Calculated properties

C3GeSi4 (P-43m)
functional: GGA-PBE
shear modulus (Hill average): 109.0 GPa
Young's modulus (Hill average): 264.3 GPa
energy of mixing from SiGe and SiC in the F-43m structure: 404.0 meV/atom
Poisson's ratio (Hill average): 0.212
Vickers hardness (empirical estimate): 16.46 GPa
longitudinal speed of sound in a polycrystal: 9.143 km/s

BiO4Ta (I41/amd), (110) facet, film thickness 5.3 Å
functional: GGA-PBEsol
electron affinity: 4.35 eV

SnSiTe (P4/nmm), P substituting for Te, 1 in 8
functional: optB86b-vdW
density of states within about 0.4 eV of the Fermi level: 0.413 states/eV per atom

δ′-NTi2, (001) facet, film thickness 8.8 Å
functional: GGA-PBEsol
work function: 3.62 eV

AsGaInSb (R3m)
functional: GGA-PBE
density of states within about 0.2 eV of the Fermi level: 0.116 states/eV per atom

AlIn2N3 (P3m1), germanium incorporated on the nitrogen sublattice (GeN) (next to 4 In), dopant: Ge, 8.33%
functional: r²SCAN
lattice constant a: 3.410 Å
lattice constant c: 8.672 Å
mean distance from the doped site to its 4 nearest neighbours: 2.461 Å
change in volume per atom: 5.221 %

HgSe (P3221)
functional: GGA-PBE
calculated smallest direct gap: 0.994 eV
expt.: HgSe (F-43m): band gap 0.0 eV (zero-gap material)

CoFe2Mn (P4mm)
functional: GGA-PBEsol
volume: 10.9 Å³/atom

ordered W0.5Mo0.5Si2 (C2/m), (100) facet, film thickness 7.8 Å
functional: DFT-LDA
mean distance to the nearest neighbour: 2.512 Å
distance between the film's outermost nuclei: 6.252 Å
shortest distance between two atoms: 2.499 Å

CdInO4Sc (R3m), (11-20) facet, film thickness 5.2 Å
functional: GGA-PBE
surface energy: 0.98 J/m2

ordered PdTe0.5S1.5 (P21)
functional: GGA-PBE
density of states within about 0.4 eV of the Fermi level: 0.596 states/eV per atom

Mg2O7Zn5 (R3m), copper incorporated on the zinc sublattice (CuZn) (site 5 of 5), 1/15 substitution
functional: AM05
remark: doubtful: it includes the strain energy of another functional's geometry
substitution energy: 2.63 eV

NbO5V (Pnma)
functional: GGA-PBEsol
formation energy: -2.61 eV/atom

PdCu5 (C2/m)
functional: GGA-PBE
lattice constant a: 13.31 Å
lattice constant b: 2.672 Å
lattice constant c: 4.457 Å
density: 9.349 g/cm³
mean distance to the nearest neighbour: 2.554 Å
β of the conventional cell: 108.2 °

ordered Ta0.5Nb0.5C (R-3m), neutral carbon vacancy defect (VC), 28-atom cell, chemical potentials of the pure elements
functional: SevenNet-0 (machine-learned potential)
formation energy: 0.49 eV

KS3Ta (R3m)
functional: PET-MAD-S 1.6 (machine-learned potential)
volume: 23.1 Å³/atom